Calculated properties

Compound  System  Functional  Remark  Result
unsupported 6-cation-layer ZrO$_2$ (100) slab cleaved from the centrosymmetric orthorhombic Pbcn phase  Miller indices refer to a 5.0 × 5.6 × 5.2 Å cell, 1 O per 29 Å² cell on each surface replaced by 2 F each  r²SCAN+rVV10  not checked against measurements; the Pbcn crystal isn't quite a minimum; the k-mesh can miss a band edge  electron affinity from the bulk CBM, averaged over both surfaces 3.95 eV
freestanding (111)-oriented Hf$_{0.5}$Zr$_{0.5}$O$_2$ thin film 5 cation layers thick, cut from the ferroelectric orthorhombic Pca2_1 phase  spontaneous polarization along c, Hf and Zr on alternating atomic planes, substitutional NH on O sites at 4 per 45 Å² of each surface  one-shot HSE06 on r²SCAN+rVV10 orbitals and geometries  not checked against measurements; sensitive to the arrangement of H; the k-mesh can miss a band edge  electron affinity E$_{vac}$ − E$_C$ on the side with negative bound polarization charge 2.16 eV
unsupported 6-cation-layer HfO$_2$ (100) slab cleaved from the centrosymmetric orthorhombic Pbcn phase  indices based on a 4.9 × 5.7 × 5.2 Å unit cell, -3% in-plane biaxial strain, no adsorbates  r²SCAN+rVV10  not checked against measurements; it may have no barrier to the lower form; only metastable; the k-mesh can miss a band edge  χ (from bulk CBM, face with higher E$_{vac}$) 2.60 eV; electron affinity E$_{vac}$ − E$_C$ (bulk E$_C$, lower of the two faces' vacuum levels) 2.36 eV
substrate-free cubic CeO$_2$ film (Fm-3m fluorite phase, (111) orientation, 5 cation layers)  each face losing 3 O per 51 Å² and gaining 2 F for every O lost  one-shot HSE06 on r²SCAN+rVV10 orbitals and geometries  not checked against measurements; one-shot gaps come out too wide in this compound; the k-mesh can miss a band edge  E$_{vac}$ − E$_{CBM}$ averaged over both faces 4.21 eV; computed VBM–CBM gap (counting any surface states) 4.05 eV